Crystal, Case, Method, Remark, Arrhenius desorption activation energy of the intact molecule at 250 °C [eV], log10 of the molecular desorption rate constant in s⁻¹ at 150 °C, log10 of the molecular desorption rate constant in s⁻¹ at 250 °C, log10 of the molecular desorption rate constant in s⁻¹ at 350 °C, log10 of the molecular desorption rate constant in s⁻¹ at 450 °C
non-crystalline SiO₂ with 4.1 surface OH groups per square nanometer, "(benzene)(1,3-cyclohexadiene)ruthenium adsorbed, lateral cell area: 1.45 nm²", transition-state theory on optB88-vdW//r2SCAN+rVV10, not checked against measurements; one patch of a glass that a learned potential made; the slab has a lower form, 1.15, 4.2, 6.8, 8.6, 9.9